First-principles data

- Co5Cu3 intermetallic (space group P-6m2), same cell size and shape as Co5Pd3: DFT (PBE) net magnetic moment μ 1.07 Bohr magnetons per atom